Calculated properties

At the DFT-r2SCAN level, the 24 In atoms in low-density amorphous structure of InGaZnO4 at 5.53 grams per cubic centimetre (no defects, quench #3) (remark: such values missed their lab check, which had only other elements; a learned potential made the glass) shows a mean absolute C_Q(¹¹⁵In) (all sites) of 188 MHz, a site-averaged magnitude of the ¹¹⁵In NMR quadrupolar coupling C_Q (9 sites with 5 O in the first coordination shell) of 217 MHz and a site-averaged magnitude of the ¹¹⁵In NMR quadrupolar coupling C_Q (13 sites with 6 O in the first coordination shell) of 171 MHz. At the DFT-PBEsol level, the band of the antisymmetric deformation of CH3 bonded to N (the lower in wavenumber of 2 such; one mode per cell) at the reacting site after the step O-Hf(C5H5)(NMe2)2* → O-HfH(C5H5)(NMe2)* + MeN=CH2 (earlier: HfCp(NMe2)3 binds at O-H and loses NMe2 as HNMe2) on hydroxylated (101) face of α-cristobalite SiO2 with 4.9 OH nm⁻² present as single silanols (A_cell = 1.6 nm²) (remark: not checked against measurements; the product may have lower forms) shows a surface-normal component of the infrared intensity per cell of 0.4 km/mol. At the transition-state theory on r2SCAN+rVV10 level, the reaction HfCl4 → HfCl3* + Cl* at a full inhibitor layer of benzenethiol (bound by PhSH → C6H5* + S* + ½ H2; 1.9 per nm²), less one molecule per cell, on clean ruthenium (0001) surface (1.57 nm² periodic slab, gas held at 10 Pa) (remark: not checked against measurements; with estimated vibrations) shows a kB T² d ln k/dT for the reaction from the adsorbed state at 250 °C of 0.22 eV, a log₁₀ of the Arrhenius prefactor for the surface reaction starting from the adsorbed state, in s⁻¹, at 250 °C of 13.1, a log10 of the surface reaction rate constant relative to the adsorbed state, k in s⁻¹, T = 250 °C of 11.0, a log10(k_rev/s⁻¹) at 250 °C of 9.0 and a lg(rf / s⁻¹) per site, reverse reaction excluded, T = 250 °C of 4.1. According to DFT-PBEsol, an ordered alloy formed by replacing 1 out of every 8 Si atoms with B in Si [Fd-3m, #227] (cell formula Si7B, SG P-43m, charge 0, tensile axis [111], other σij = 0) has a tensile stress (true) at 1% extension of 1.30 GPa, a tensile stress (true) at 2.5% extension of 3.29 GPa, a tensile stress (true) at 5% extension of 6.45 GPa, a tensile stress (true) at 7.5% extension of 10.5 GPa, a tensile stress (true) at 10% extension of 14.4 GPa and a tensile stress (true) at 12.5% extension of 17.9 GPa.